First-principles data

Te-site As in wurtzite BeTe (space group P6_3mc) (1 of 18 replaced) was studied in r2SCAN, where its calculated width of the largest electronic gap close to EF equals 2.483 eV and its calculated ε(lowest unoccupied) − ε(highest occupied) equals 0.000 eV. As measured, undoped BeTe (F-43m) has a band gap of 2.8 eV (indirect).